First-principles data

According to HSE06, LaNiB3O7 (Cmme) has a sizes of the largest moments within atomic spheres (Ni) of 1.69 μB.

At the r2SCAN level, Cs2TiNb6O18 (P-3m1) shows an electrons per atom (filled shells, O 2p) of 4.9 and a band centre from the valence band top (filled shells, O 2p) of -2.12 eV.